First-principles data

Crystal & Space group & Case & Theory & Work function [eV] \\
\hline
MnB4 & P42/nmc & (112) surface & DFT-r2SCAN & 4.49 \\
LiFe2Rh3O8 & R-3m & (0001) surface & r²SCAN+U & 4.20 \\
Zn$_{4}$Zr$_{5}$ (100) surface & #139 & - & DFT-r2SCAN & 3.84 \\
Zr$_{2}$Si$_{3}$ (113) surface & #59 & - & DFT-r2SCAN & 3.83 \\
CoNi2Si6 & C2/c & (001) surface, no spin & DFT-PBEsol & 4.83 \\
ScW2C3 & P63/mmc & (10-12) surface & DFT-r2SCAN & 4.67 \\
Pt4ZnSi3 & Pmn21 & (210) surface & DFT-PBEsol & 4.57 \\
Ti$_{3}$Li$_{2}$N$_{4}$ (0001) surface & #166 & - & DFT-r2SCAN & 2.61 \\